| crystal | symmetry | system | functional | remark | defect formation energy [eV] |
|---|---|---|---|---|---|
| SrMg6Al2 | No. 123 | neutral Sr_Mg center (site 1 of 3), 72-atom supercell, referenced to the pure elements | MS-B86bl | doubtful: it includes the strain energy of another functional's geometry | 1.02 |